r²SCAN gives Co1 Ga4 Mg2 Pd7 Sc2 [Immm] (pair in the close arrangement) an electronic density of states near the Fermi level (within about 0.4 eV) of 0.487 states/eV per atom and an E(pair) − E(isolated defects) of 0.577 eV. PBEsol gives Ti substituting for Hf in ScHfIrCu [F-43m] (1 in 8) an electronic density of states near the Fermi level (within about 0.4 eV) of 0.672 states/eV per atom. optB88-vdW predicts that Bi3 La4 Sb1 Y4 [I4mm] has an electronic density of states near the Fermi level (within about 0.4 eV) of 1.040 states/eV per atom. r²SCAN+SOC predicts that a neutral Ga-on-Ru antisite defect (6-fold site) in Ga8 Ru3 Y3 [C2/m] (28-atom host supercell) has an electronic density of states near the Fermi level (within about 0.4 eV) of 0.465 states/eV per atom. HSE06 predicts that a Ni atom occupying an Ir lattice site in Ca1 Ir2 Si2 Sr1 [P4mm] (sublattice concentration 1/8) has an electronic density of states near the Fermi level (within about 0.4 eV) of 0.365 states/eV per atom. MS0 gives In19 Mg4 Pb1 Zr8 [Cm] an electronic density of states near the Fermi level (within about 0.4 eV) of 0.435 states/eV per atom. HSE06 gives a neutral O interstitial in B2 Cu5 Pd5 [F-43m] (24-atom host supercell) an electronic density of states near the Fermi level (within about 0.4 eV) of 0.239 states/eV per atom. optB88-vdW predicts that CrB-type tantalum monoboride has an electronic density of states near the Fermi level (within about 0.4 eV) of 0.214 states/eV per atom. PBEsol gives an Ir atom occupying a Fe lattice site in L12 FePd3 (sublattice concentration 1/8) an electronic density of states near the Fermi level (within about 0.4 eV) of 1.066 states/eV per atom, a spin polarization P close to the Fermi level of -40.15 % and a max. atomic spin moment ms of 3.362 μ_B. r²SCAN predicts that an Al atom occupying a Sn lattice site in Sn1 Ti2 [P63/mmc] (sublattice concentration 1/12) (remark: doubtful: the average over energy may be far from the value at the Fermi level itself, and can even change the other way) has an electronic density of states near the Fermi level (within about 0.4 eV) of 0.791 states/eV per atom. r²SCAN predicts that a Pd atom occupying an Ir lattice site (next to 1 Fe and 7 Ga) in Fe1 Ga5 Ir6 [C2/m] (sublattice concentration 1/12) has an electronic density of states near the Fermi level (within about 0.4 eV) of 0.337 states/eV per atom, a spin polarization P close to the Fermi level of -17.47 %, a total spin magnetic moment of the cell of 8.406 μ_B and a max. atomic spin moment ms of 3.404 μ_B. r²SCAN predicts that B4 Ta2 Ti1 [Immm] has an electronic density of states near the Fermi level (within about 0.4 eV) of 0.182 states/eV per atom. r²SCAN predicts that Ag1 Ba2 Pd3 Sb4 [P-4m2] has an electronic density of states near the Fermi level (within about 0.4 eV) of 0.435 states/eV per atom. optPBE-vdW gives a neutral Ca-on-Ag antisite defect (site 1 of 3) in Ag6 Al6 Ca1 [C2/m] (26-atom host supercell) an electronic density of states near the Fermi level (within about 0.4 eV) of 0.279 states/eV per atom. PBEsol predicts that a Zn atom occupying a Sn lattice site (next to 6 In and 6 Sn) in In7 Sn5 [Pmm2] (sublattice concentration 1/15) has an electronic density of states near the Fermi level (within about 0.4 eV) of 0.456 states/eV per atom. HSE06 predicts that Au2Ga5 [C2/c] has an electronic density of states near the Fermi level (within about 0.4 eV) of 0.219 states/eV per atom. LDA predicts that a Ge atom occupying a Bi lattice site in Ba3 Bi2 O9 Sc1 [P-3m1] (sublattice concentration 1/4) has an electronic density of states near the Fermi level (within about 0.4 eV) of 0.078 states/eV per atom. HSE06 predicts that an Ag atom occupying a Mg lattice site in In3 Mg2 Mn1 S8 [R-3m] (sublattice concentration 1/4) has an electronic density of states near the Fermi level (within about 0.4 eV) of 0.096 states/eV per atom, a spin polarization P close to the Fermi level of 89.31 %, a total spin magnetic moment of the cell of 7 μ_B and a max. atomic spin moment ms of 4.195 μ_B. LDA gives Pd5 Si1 Y1 [P4/mmm] an electronic density of states near the Fermi level (within about 0.4 eV) of 0.179 states/eV per atom. r²SCAN+SOC gives a neutral Ga-on-Sn antisite in Ga5AlSn [P4/mmm] (28-atom cell) an electronic density of states near the Fermi level (within about 0.4 eV) of 0.374 states/eV per atom. SOGGA11 predicts that a C atom occupying a B lattice site in AlB2-type scandium diboride (sublattice concentration 1/16) has an electronic density of states near the Fermi level (within about 0.4 eV) of 0.299 states/eV per atom. r²SCAN predicts that a neutral Ag-site vacancy in CuPt-type PdAg (32-atom host supercell) has an electronic density of states near the Fermi level (within about 0.4 eV) of 0.475 states/eV per atom. r²SCAN-L gives Cu3 Ga4 La1 [P4/mmm] an electronic density of states near the Fermi level (within about 0.4 eV) of 0.451 states/eV per atom. HSE06 gives a neutral Al-site vacancy (site 2 of 3) in Ag1 Al4 Pd3 Y2 [P-4m2] (30-atom host supercell) an electronic density of states near the Fermi level (within about 0.4 eV) of 0.477 states/eV per atom.